Relaxed structures from a DFT study of Ga on Ti's site at the top of the slip by 1/3[-12-10] on (10-10) in Ti (P63/mmc)

They can include metastable forms and reference structures, such as a clean host or a free molecule. Learned potentials proposed many of the starting structures, and made any amorphous part.

A guest at one site (GaTi143, net moment 1.7 μB), relaxed in r2SCAN with the slip held:
144
Lattice="5.8718 -9.2776 0 5.8718 9.2776 0 0.4404 0 23.0666" pbc="T T T"
Ti 5.873 -5.798 0.772
Ti 2.935 -1.162 0.77
Ti 5.872 -1.158 0.776
Ti 8.807 -1.157 0.776
Ti 2.935 3.482 0.77
Ti 5.872 3.477 0.776
Ti 8.807 3.477 0.776
Ti 5.873 8.117 0.772
Ti 4.404 -3.482 1.642
Ti 7.339 -3.471 1.64
Ti 1.468 1.16 1.641
Ti 4.402 1.16 1.636
Ti 10.277 1.16 1.644
Ti 4.404 5.802 1.642
Ti 7.339 5.79 1.64
Ti 7.341 1.16 1.656
Ti 4.403 -5.804 3.315
Ti 7.339 -5.79 3.302
Ti 1.467 -1.169 3.302
Ti 4.404 -1.158 3.302
Ti 7.342 -1.159 3.332
Ti 10.275 -1.154 3.315
Ti 4.404 3.478 3.302
Ti 7.342 3.479 3.332
Ti 5.882 -8.118 4.205
Ti 2.944 -3.49 4.201
Ti 5.862 -3.472 4.205
Ti 8.816 -3.469 4.201
Ti 2.931 1.16 4.194
Ti 5.866 1.16 4.209
Ti 8.811 1.16 4.223
Ti 5.862 5.791 4.205
Ti 5.88 -5.797 5.832
Ti 2.932 -1.18 5.817
Ti 2.932 3.499 5.817
Ti 5.88 8.117 5.832
Ti 5.856 -1.156 5.853
Ti 8.819 -1.153 5.863
Ti 5.856 3.476 5.853
Ti 8.819 3.472 5.863
Ti 7.332 -3.455 6.749
Ti 7.332 5.774 6.749
Ti 4.41 -3.459 6.805
Ti 1.495 1.16 6.774
Ti 4.374 1.16 6.762
Ti 7.322 1.16 6.788
Ti 10.3 1.16 6.788
Ti 4.41 5.778 6.805
Ti 7.355 -5.754 8.273
Ti 1.483 -1.204 8.273
Ti 7.331 -1.135 8.339
Ti 7.331 3.455 8.339
Ti 4.445 -5.804 8.35
Ti 10.316 -1.154 8.35
Ti 4.357 -1.109 8.388
Ti 4.357 3.428 8.388
Ti 2.924 -3.47 9.336
Ti 8.796 -3.488 9.336
Ga 2.845 1.16 9.316
Ti 5.894 -8.118 9.446
Ti 5.885 -3.439 9.405
Ti 8.838 1.16 9.402
Ti 5.885 5.759 9.405
Ti 5.908 1.16 9.492
Ti 7.753 -5.819 10.925
Ti 1.881 -1.14 10.925
Ti 4.834 -5.794 11.002
Ti 7.766 -1.169 10.987
Ti 10.705 -1.164 11.002
Ti 7.766 3.488 10.987
Ti 4.896 -1.159 11.088
Ti 4.896 3.478 11.088
Ti 3.374 -3.469 12.021
Ti 9.245 -3.489 12.021
Ti 3.38 1.16 12.009
Ti 6.265 -8.118 12.102
Ti 6.329 -3.498 12.062
Ti 6.335 1.16 12.111
Ti 9.24 1.16 12.067
Ti 6.329 5.818 12.062
Ti 6.312 -5.796 13.62
Ti 6.33 -1.169 13.646
Ti 9.249 -1.168 13.605
Ti 3.357 -1.148 13.586
Ti 3.357 3.468 13.586
Ti 6.33 3.488 13.646
Ti 9.249 3.488 13.605
Ti 6.312 8.115 13.62
Ti 4.841 -3.469 14.536
Ti 1.917 1.16 14.538
Ti 4.826 1.16 14.531
Ti 4.841 5.788 14.536
Ti 7.789 -3.482 14.554
Ti 7.785 1.16 14.572
Ti 10.71 1.16 14.571
Ti 7.789 5.802 14.554
Ti 4.842 -5.791 16.182
Ti 7.783 -5.802 16.182
Ti 1.911 -1.156 16.182
Ti 4.837 -1.157 16.18
Ti 7.788 -1.164 16.195
Ti 10.713 -1.168 16.182
Ti 4.837 3.477 16.18
Ti 7.788 3.483 16.195
Ti 6.31 -8.118 17.074
Ti 3.378 -3.475 17.078
Ti 6.312 -3.477 17.068
Ti 9.249 -3.483 17.078
Ti 3.377 1.16 17.077
Ti 6.309 1.16 17.068
Ti 9.251 1.16 17.089
Ti 6.312 5.796 17.068
Ti 6.312 -5.797 18.744
Ti 3.376 -1.158 18.747
Ti 6.31 -1.158 18.745
Ti 3.376 3.478 18.747
Ti 6.31 3.478 18.745
Ti 6.312 8.116 18.744
Ti 9.251 -1.163 18.752
Ti 9.251 3.482 18.752
Ti 4.846 -3.478 19.616
Ti 7.779 -3.478 19.614
Ti 1.907 1.16 19.616
Ti 4.844 1.16 19.616
Ti 7.78 1.16 19.617
Ti 10.717 1.16 19.62
Ti 4.846 5.797 19.616
Ti 7.779 5.797 19.614
Ti 4.846 -5.798 21.298
Ti 7.78 -5.798 21.295
Ti 1.908 -1.161 21.295
Ti 4.844 -1.158 21.298
Ti 7.779 -1.161 21.297
Ti 10.717 -1.16 21.298
Ti 4.844 3.477 21.298
Ti 7.779 3.48 21.297
Ti 6.313 -8.118 22.16
Ti 3.377 -3.481 22.157
Ti 6.312 -3.478 22.159
Ti 9.249 -3.477 22.157
Ti 3.375 1.16 22.158
Ti 6.315 1.16 22.161
Ti 9.246 1.16 22.161
Ti 6.312 5.797 22.159

A guest at one site (GaTi143, net moment 1.2 μB), relaxed in r2SCAN with the slip held:
144
Lattice="5.8718 -9.2776 0 5.8718 9.2776 0 0.4404 0 23.0666" pbc="T T T"
Ti 5.866 -5.799 0.785
Ti 2.935 -1.158 0.778
Ti 5.874 -1.16 0.777
Ti 8.807 -1.161 0.778
Ti 2.94 3.479 0.784
Ti 5.867 3.479 0.785
Ti 8.812 3.479 0.784
Ti 5.874 8.118 0.777
Ti 7.338 -3.489 1.648
Ti 1.467 1.169 1.648
Ti 7.34 1.161 1.644
Ti 7.34 5.797 1.644
Ti 4.405 -3.474 1.653
Ti 4.403 1.157 1.655
Ti 10.277 1.155 1.653
Ti 4.403 5.801 1.655
Ti 4.402 -5.799 3.324
Ti 7.339 -5.799 3.344
Ti 1.469 -1.157 3.306
Ti 4.406 -1.16 3.338
Ti 7.341 -1.162 3.306
Ti 10.278 -1.159 3.338
Ti 4.401 3.479 3.329
Ti 7.338 3.479 3.323
Ti 5.88 -8.113 4.218
Ti 2.926 -3.477 4.207
Ti 5.88 -3.484 4.218
Ti 8.801 -3.484 4.215
Ti 2.93 1.165 4.215
Ti 5.88 1.162 4.207
Ti 8.798 1.157 4.207
Ti 5.88 5.796 4.207
Ti 5.901 -1.176 5.842
Ti 8.788 -1.188 5.843
Ti 2.916 -1.131 5.843
Ti 5.901 8.134 5.842
Ti 5.845 -5.799 5.878
Ti 2.952 3.479 5.885
Ti 5.877 3.479 5.873
Ti 8.795 3.479 5.856
Ti 4.372 -3.45 6.74
Ti 10.244 1.13 6.74
Ti 7.329 -3.53 6.829
Ti 4.436 1.143 6.752
Ti 1.457 1.211 6.829
Ti 7.35 1.155 6.775
Ti 4.436 5.815 6.752
Ti 7.35 5.804 6.775
Ti 4.458 -5.799 8.302
Ti 4.42 -1.166 8.341
Ti 7.351 -1.183 8.319
Ti 10.292 -1.153 8.341
Ti 1.479 -1.136 8.319
Ti 4.312 3.479 8.342
Ga 7.327 -5.799 8.378
Ti 7.337 3.479 8.366
Ti 8.803 -3.459 9.326
Ti 2.931 1.14 9.326
Ti 5.873 -8.116 9.37
Ti 2.968 -3.499 9.403
Ti 5.873 -3.481 9.37
Ti 5.843 1.196 9.375
Ti 8.84 1.18 9.403
Ti 5.843 5.763 9.375
Ti 4.812 -5.799 10.98
Ti 7.794 -5.799 11.009
Ti 4.835 -1.156 10.985
Ti 7.764 -1.177 10.983
Ti 10.706 -1.164 10.985
Ti 1.892 -1.142 10.983
Ti 4.881 3.479 11.04
Ti 7.814 3.479 11.047
Ti 6.299 -8.112 12.047
Ti 6.299 -3.485 12.047
Ti 9.246 -3.495 12.003
Ti 3.374 1.176 12.003
Ti 6.327 1.157 12.04
Ti 6.327 5.801 12.04
Ti 3.377 -3.466 12.061
Ti 9.249 1.147 12.061
Ti 6.306 -5.799 13.62
Ti 6.31 -1.161 13.602
Ti 9.244 -1.177 13.6
Ti 3.372 -1.142 13.6
Ti 3.376 3.479 13.618
Ti 6.322 3.479 13.636
Ti 9.257 3.479 13.626
Ti 6.31 8.119 13.602
Ti 4.842 -3.473 14.55
Ti 7.78 -3.483 14.535
Ti 1.908 1.164 14.535
Ti 4.845 1.163 14.533
Ti 7.782 1.157 14.549
Ti 10.714 1.154 14.55
Ti 4.845 5.796 14.533
Ti 7.782 5.801 14.549
Ti 4.845 -5.799 16.188
Ti 7.779 -5.799 16.182
Ti 1.908 -1.156 16.176
Ti 4.843 -1.155 16.178
Ti 7.779 -1.163 16.176
Ti 10.715 -1.165 16.178
Ti 4.844 3.479 16.184
Ti 7.785 3.479 16.192
Ti 6.314 -8.12 17.072
Ti 3.377 -3.477 17.077
Ti 6.314 -3.477 17.072
Ti 9.247 -3.479 17.067
Ti 3.375 1.16 17.067
Ti 6.312 1.161 17.07
Ti 9.248 1.158 17.077
Ti 6.312 5.798 17.07
Ti 6.311 -5.799 18.748
Ti 3.375 -1.156 18.744
Ti 6.313 -1.159 18.743
Ti 9.247 -1.163 18.744
Ti 3.376 3.479 18.745
Ti 6.312 3.479 18.749
Ti 6.313 8.118 18.743
Ti 9.249 3.479 18.751
Ti 4.844 -3.477 19.618
Ti 7.78 -3.481 19.618
Ti 1.908 1.162 19.618
Ti 4.845 1.159 19.616
Ti 7.78 1.16 19.618
Ti 10.716 1.157 19.618
Ti 4.845 5.799 19.616
Ti 7.78 5.799 19.618
Ti 4.846 -5.799 21.299
Ti 7.781 -5.799 21.307
Ti 1.908 -1.16 21.298
Ti 4.844 -1.159 21.299
Ti 7.78 -1.159 21.298
Ti 10.716 -1.16 21.299
Ti 4.842 3.479 21.299
Ti 7.78 3.479 21.304
Ti 6.312 -8.118 22.165
Ti 3.378 -3.479 22.164
Ti 6.312 -3.479 22.165
Ti 9.249 -3.479 22.165
Ti 3.377 1.16 22.165
Ti 6.31 1.161 22.163
Ti 9.25 1.16 22.164
Ti 6.31 5.797 22.163

A guest at one site (GaTi143, net moment 0.5 μB), relaxed in r2SCAN with the slip held:
144
Lattice="5.8718 -9.2776 0 5.8718 9.2776 0 0.4404 0 23.0666" pbc="T T T"
Ti 5.871 -5.794 0.769
Ti 2.936 -1.162 0.768
Ti 5.872 -1.158 0.787
Ti 8.808 -1.158 0.783
Ti 2.936 3.482 0.768
Ti 5.872 3.477 0.787
Ti 8.808 3.478 0.783
Ti 5.871 8.113 0.769
Ti 7.341 -3.467 1.642
Ti 1.467 1.16 1.636
Ti 4.401 1.16 1.648
Ti 10.279 1.16 1.649
Ti 7.341 5.787 1.642
Ti 4.401 -3.477 1.655
Ti 7.343 1.16 1.658
Ti 4.401 5.796 1.655
Ti 4.408 -5.8 3.325
Ti 7.34 -5.773 3.286
Ti 1.468 -1.185 3.286
Ti 4.396 -1.157 3.329
Ti 7.343 -1.15 3.339
Ti 10.28 -1.158 3.325
Ti 4.396 3.476 3.329
Ti 7.343 3.47 3.339
Ti 5.909 -8.118 4.199
Ti 2.94 -3.47 4.22
Ti 5.864 -3.482 4.209
Ti 8.812 -3.488 4.22
Ti 2.901 1.16 4.201
Ti 5.853 1.16 4.217
Ti 8.831 1.16 4.23
Ti 5.864 5.801 4.209
Ti 5.895 -5.823 5.858
Ti 5.857 -1.154 5.852
Ti 8.827 -1.161 5.859
Ti 2.908 -1.129 5.882
Ti 2.908 3.448 5.882
Ti 5.857 3.473 5.852
Ti 8.827 3.48 5.859
Ti 5.895 8.143 5.858
Ga 1.457 1.16 6.718
Ti 4.416 -3.465 6.766
Ti 7.325 -3.498 6.751
Ti 4.383 1.16 6.822
Ti 7.335 1.16 6.772
Ti 10.319 1.16 6.836
Ti 4.416 5.784 6.766
Ti 7.325 5.817 6.751
Ti 7.323 -5.807 8.271
Ti 1.451 -1.151 8.271
Ti 7.34 -1.16 8.309
Ti 7.34 3.479 8.309
Ti 4.368 -5.751 8.387
Ti 4.456 -1.176 8.421
Ti 10.24 -1.207 8.387
Ti 4.456 3.495 8.421
Ti 2.877 1.16 9.224
Ti 5.886 -8.118 9.341
Ti 2.901 -3.454 9.313
Ti 8.773 -3.505 9.313
Ti 8.81 1.16 9.348
Ti 5.91 -3.485 9.456
Ti 5.908 1.16 9.456
Ti 5.91 5.804 9.456
Ti 7.759 -5.834 10.896
Ti 7.752 -1.176 10.943
Ti 1.887 -1.125 10.896
Ti 7.752 3.495 10.943
Ti 4.854 -5.805 11.055
Ti 4.884 -1.157 11.102
Ti 10.726 -1.154 11.055
Ti 4.884 3.477 11.102
Ti 6.315 -8.118 12.034
Ti 3.361 -3.47 11.997
Ti 9.233 -3.489 11.997
Ti 3.376 1.16 11.977
Ti 9.215 1.16 12.033
Ti 6.33 -3.492 12.093
Ti 6.337 1.16 12.105
Ti 6.33 5.811 12.093
Ti 6.325 -5.809 13.622
Ti 3.359 -1.153 13.599
Ti 6.333 -1.161 13.644
Ti 9.232 -1.167 13.601
Ti 3.359 3.473 13.599
Ti 6.333 3.481 13.644
Ti 9.232 3.487 13.601
Ti 6.325 8.129 13.622
Ti 4.841 -3.476 14.53
Ti 1.915 1.16 14.535
Ti 4.839 1.16 14.531
Ti 10.709 1.16 14.522
Ti 4.841 5.796 14.53
Ti 7.783 -3.484 14.555
Ti 7.787 1.16 14.573
Ti 7.783 5.804 14.555
Ti 4.839 -5.799 16.171
Ti 7.784 -5.803 16.186
Ti 1.912 -1.155 16.186
Ti 4.84 -1.159 16.178
Ti 7.786 -1.164 16.198
Ti 10.711 -1.159 16.171
Ti 4.84 3.478 16.178
Ti 7.786 3.484 16.198
Ti 6.309 -8.118 17.062
Ti 3.38 -3.477 17.076
Ti 6.308 -3.481 17.068
Ti 9.252 -3.481 17.076
Ti 3.379 1.16 17.074
Ti 6.31 1.16 17.07
Ti 9.252 1.16 17.082
Ti 6.308 5.8 17.068
Ti 6.31 -5.8 18.742
Ti 3.377 -1.159 18.747
Ti 6.31 -1.16 18.746
Ti 9.252 -1.161 18.749
Ti 3.377 3.478 18.747
Ti 6.31 3.48 18.746
Ti 9.252 3.481 18.749
Ti 6.31 8.119 18.742
Ti 4.845 -3.478 19.619
Ti 7.779 -3.477 19.614
Ti 1.907 1.16 19.614
Ti 4.846 1.16 19.618
Ti 7.781 1.16 19.618
Ti 10.716 1.16 19.619
Ti 4.845 5.797 19.619
Ti 7.779 5.796 19.614
Ti 4.846 -5.799 21.299
Ti 7.779 -5.796 21.296
Ti 1.907 -1.162 21.296
Ti 4.844 -1.158 21.301
Ti 7.78 -1.158 21.303
Ti 10.718 -1.159 21.299
Ti 4.844 3.478 21.301
Ti 7.78 3.478 21.303
Ti 6.314 -8.118 22.162
Ti 3.378 -3.483 22.161
Ti 6.31 -3.474 22.163
Ti 9.25 -3.476 22.161
Ti 3.374 1.16 22.159
Ti 6.312 1.16 22.171
Ti 9.249 1.16 22.168
Ti 6.31 5.793 22.163

A guest at one site (GaTi143), relaxed in r2SCAN with the slip held:
144
Lattice="5.8718 -9.2776 0 5.8718 9.2776 0 0.4404 0 23.0666" pbc="T T T"
Ti 5.907 -5.799 0.742
Ti 5.836 3.479 0.742
Ti 5.872 -1.16 0.787
Ti 8.808 -1.179 0.769
Ti 2.936 -1.14 0.769
Ga 2.935 3.479 0.785
Ti 8.808 3.479 0.768
Ti 5.872 8.118 0.787
Ti 4.416 -3.481 1.635
Ti 7.373 -3.494 1.622
Ti 1.501 1.174 1.622
Ti 4.371 1.174 1.622
Ti 7.328 1.162 1.635
Ti 10.288 1.162 1.635
Ti 4.371 5.784 1.622
Ti 7.328 5.797 1.635
Ti 4.418 -5.799 3.3
Ti 7.386 -5.799 3.299
Ti 1.469 -1.156 3.305
Ti 4.403 -1.157 3.305
Ti 7.341 -1.163 3.305
Ti 10.275 -1.163 3.305
Ti 4.357 3.479 3.299
Ti 7.326 3.479 3.299
Ti 5.88 -8.114 4.187
Ti 2.936 -3.486 4.187
Ti 5.88 -3.483 4.187
Ti 8.808 -3.456 4.248
Ti 2.936 1.136 4.248
Ti 5.864 1.162 4.186
Ti 8.808 1.167 4.187
Ti 5.864 5.796 4.186
Ti 5.883 -5.799 5.832
Ti 2.936 -1.174 5.846
Ti 5.872 -1.16 5.829
Ti 8.808 -1.146 5.846
Ti 2.936 3.479 5.849
Ti 5.861 3.479 5.829
Ti 8.808 3.479 5.825
Ti 5.872 8.119 5.829
Ti 4.406 -3.484 6.759
Ti 7.34 -3.475 6.785
Ti 1.468 1.155 6.785
Ti 4.405 1.154 6.784
Ti 7.337 1.163 6.759
Ti 10.278 1.164 6.759
Ti 4.405 5.804 6.784
Ti 7.337 5.796 6.759
Ti 4.405 -5.799 8.333
Ti 7.339 -5.799 8.343
Ti 1.465 -1.165 8.339
Ti 4.407 -1.167 8.339
Ti 7.337 -1.154 8.339
Ti 10.279 -1.153 8.339
Ti 4.405 3.479 8.338
Ti 7.337 3.479 8.326
Ti 5.869 -8.117 9.384
Ti 2.933 -3.483 9.373
Ti 5.869 -3.48 9.384
Ti 8.81 -3.476 9.389
Ti 2.938 1.157 9.389
Ti 5.875 1.161 9.387
Ti 8.805 1.163 9.373
Ti 5.875 5.797 9.387
Ti 4.846 -5.799 11.008
Ti 7.784 -5.799 11.014
Ti 1.908 -1.163 11.007
Ti 4.844 -1.162 11.008
Ti 7.78 -1.156 11.007
Ti 10.716 -1.158 11.008
Ti 4.842 3.479 11.008
Ti 7.776 3.479 10.997
Ti 3.376 -3.481 12.046
Ti 9.248 1.162 12.046
Ti 6.315 -8.118 12.051
Ti 6.315 -3.479 12.051
Ti 9.248 -3.479 12.054
Ti 3.377 1.16 12.054
Ti 6.31 1.16 12.053
Ti 6.31 5.798 12.053
Ti 6.314 -5.799 13.623
Ti 3.376 -1.161 13.619
Ti 6.312 -1.16 13.621
Ti 9.248 -1.158 13.619
Ti 3.377 3.479 13.627
Ti 6.311 3.479 13.621
Ti 9.247 3.479 13.621
Ti 6.312 8.118 13.621
Ti 4.845 -3.48 14.55
Ti 7.78 -3.48 14.555
Ti 1.908 1.16 14.555
Ti 4.844 1.16 14.556
Ti 7.779 1.16 14.55
Ti 10.717 1.16 14.55
Ti 4.844 5.798 14.556
Ti 7.779 5.798 14.55
Ti 4.847 -5.799 16.194
Ti 7.779 -5.799 16.197
Ti 1.91 -1.161 16.19
Ti 4.843 -1.161 16.19
Ti 7.782 -1.159 16.19
Ti 10.715 -1.158 16.19
Ti 4.846 3.479 16.197
Ti 7.777 3.479 16.194
Ti 6.316 -8.12 17.082
Ti 3.376 -3.479 17.075
Ti 6.316 -3.477 17.082
Ti 9.248 -3.487 17.082
Ti 3.376 1.167 17.082
Ti 6.309 1.157 17.082
Ti 9.248 1.16 17.075
Ti 6.309 5.801 17.082
Ti 3.376 -1.152 18.743
Ti 9.248 -1.167 18.743
Ti 6.311 -5.799 18.757
Ti 6.312 -1.16 18.765
Ti 3.376 3.479 18.775
Ti 6.313 3.479 18.757
Ti 9.248 3.479 18.752
Ti 6.312 8.118 18.765
Ti 4.836 -3.474 19.611
Ti 7.784 -3.488 19.633
Ti 1.912 1.169 19.633
Ti 4.84 1.169 19.633
Ti 7.788 1.154 19.611
Ti 10.708 1.154 19.611
Ti 4.84 5.79 19.633
Ti 7.788 5.804 19.611
Ti 4.843 -5.799 21.296
Ti 7.797 -1.178 21.298
Ti 10.7 -1.178 21.299
Ti 1.925 -1.142 21.298
Ti 4.828 -1.142 21.299
Ti 7.781 3.479 21.296
Ti 7.77 -5.799 21.357
Ti 4.855 3.479 21.357
Ti 6.274 -8.145 22.138
Ti 3.376 -3.473 22.144
Ti 6.274 -3.452 22.138
Ti 6.35 1.133 22.138
Ti 9.248 1.153 22.144
Ti 6.35 5.825 22.138
Ti 9.248 -3.503 22.203
Ti 3.376 1.183 22.203

A guest at one site (GaTi143, net moment 0.1 μB), relaxed in r2SCAN with the slip held:
144
Lattice="5.8718 -9.2776 0 5.8718 9.2776 0 0.4404 0 23.0666" pbc="T T T"
Ti 5.919 -5.799 0.759
Ti 2.936 -1.157 0.763
Ti 5.872 -1.163 0.763
Ti 8.808 -1.163 0.763
Ti 2.888 3.479 0.757
Ti 5.857 3.479 0.756
Ti 8.822 3.479 0.756
Ti 5.872 8.121 0.763
Ti 4.412 -3.483 1.626
Ti 4.396 1.163 1.626
Ti 7.34 1.168 1.628
Ti 10.284 1.163 1.626
Ti 4.396 5.795 1.626
Ti 7.34 5.79 1.628
Ti 7.34 -3.453 1.683
Ti 1.468 1.133 1.683
Ti 4.41 -5.799 3.306
Ti 7.339 -5.799 3.319
Ti 1.468 -1.171 3.321
Ti 4.404 -1.16 3.303
Ti 10.276 -1.159 3.303
Ti 7.34 -1.148 3.321
Ti 4.397 3.479 3.305
Ti 7.34 3.479 3.301
Ti 5.871 -8.121 4.214
Ti 2.937 -3.482 4.194
Ti 5.871 -3.476 4.214
Ti 8.809 -3.475 4.214
Ti 2.937 1.156 4.214
Ti 5.87 1.162 4.193
Ti 8.809 1.163 4.194
Ti 5.87 5.796 4.193
Ti 5.873 -5.799 5.844
Ti 2.939 -1.166 5.841
Ti 5.869 -1.154 5.841
Ti 8.811 -1.154 5.841
Ti 2.934 3.479 5.843
Ti 5.869 3.479 5.83
Ti 8.81 3.479 5.832
Ti 5.869 8.112 5.841
Ti 4.404 -3.481 6.774
Ti 7.34 -3.475 6.777
Ti 1.468 1.156 6.777
Ti 4.404 1.16 6.774
Ti 7.339 1.163 6.766
Ti 10.276 1.161 6.774
Ti 4.404 5.799 6.774
Ti 7.339 5.796 6.766
Ti 4.4 -5.799 8.344
Ti 7.34 -5.799 8.344
Ti 1.469 -1.163 8.343
Ti 4.404 -1.16 8.343
Ti 7.34 -1.157 8.343
Ti 10.276 -1.159 8.343
Ti 4.407 3.479 8.338
Ti 7.338 3.479 8.337
Ti 5.872 -8.117 9.388
Ti 2.934 -3.479 9.384
Ti 5.872 -3.48 9.388
Ti 8.809 -3.48 9.39
Ti 2.937 1.161 9.39
Ti 5.872 1.159 9.386
Ti 8.806 1.16 9.384
Ti 5.872 5.799 9.386
Ti 4.848 -5.799 11.015
Ti 7.781 -5.799 11.017
Ti 1.908 -1.161 11.011
Ti 4.844 -1.159 11.011
Ti 7.78 -1.158 11.011
Ti 10.716 -1.16 11.011
Ti 4.841 3.479 11.007
Ti 7.78 3.479 11.01
Ti 6.313 -8.117 12.057
Ti 3.378 -3.48 12.051
Ti 6.313 -3.48 12.057
Ti 9.248 -3.48 12.058
Ti 3.376 1.161 12.058
Ti 6.31 1.16 12.052
Ti 9.249 1.16 12.051
Ti 6.31 5.798 12.052
Ti 6.312 -5.799 13.631
Ti 3.376 -1.161 13.623
Ti 6.313 -1.159 13.623
Ti 9.247 -1.159 13.623
Ti 3.378 3.479 13.63
Ti 6.309 3.479 13.626
Ti 9.25 3.479 13.627
Ti 6.313 8.118 13.623
Ti 7.78 1.159 14.547
Ti 7.78 5.799 14.547
Ti 4.847 -3.477 14.555
Ti 7.781 -3.487 14.556
Ti 1.909 1.167 14.556
Ti 4.841 1.157 14.556
Ti 10.719 1.158 14.555
Ti 4.841 5.801 14.556
Ti 4.843 -5.799 16.195
Ti 7.78 -5.799 16.215
Ti 1.908 -1.153 16.182
Ti 4.844 -1.16 16.204
Ti 7.78 -1.167 16.182
Ti 10.716 -1.16 16.204
Ti 4.845 3.479 16.195
Ti 7.78 3.479 16.19
Ti 6.316 -8.11 17.089
Ti 3.369 -3.474 17.068
Ti 6.316 -3.487 17.089
Ti 9.244 -3.487 17.09
Ti 3.372 1.168 17.09
Ti 6.32 1.154 17.069
Ti 9.241 1.154 17.068
Ti 6.32 5.804 17.069
Ti 6.329 -1.178 18.747
Ti 9.232 -1.177 18.747
Ti 3.36 -1.142 18.747
Ti 6.314 3.479 18.744
Ti 9.246 3.479 18.743
Ti 6.329 8.136 18.747
Ti 6.3 -5.799 18.804
Ti 3.389 3.479 18.804
Ti 4.806 -3.451 19.596
Ti 4.883 1.131 19.596
Ti 10.678 1.132 19.596
Ti 7.78 1.153 19.602
Ti 4.883 5.827 19.596
Ti 7.78 5.805 19.602
Ti 7.78 -3.503 19.657
Ti 1.909 1.184 19.657
Ti 4.878 -5.799 21.263
Ga 7.779 -5.799 21.304
Ti 4.845 -1.16 21.312
Ti 7.78 -1.181 21.293
Ti 10.716 -1.159 21.312
Ti 1.909 -1.138 21.293
Ti 4.81 3.479 21.262
Ti 7.78 3.479 21.29
Ti 6.345 -8.101 22.137
Ti 6.345 -3.496 22.137
Ti 9.215 -3.496 22.137
Ti 3.343 1.176 22.137
Ti 3.387 -3.481 22.151
Ti 6.301 1.161 22.15
Ti 9.259 1.161 22.151
Ti 6.301 5.797 22.15
